First-principles data

We ran HISS on the (11-20) facet of HgCdMg2Te4 (P3m1, trigonal) (4.6 Å thick layer) and found that its calculated band gap Eg is 3.26 eV.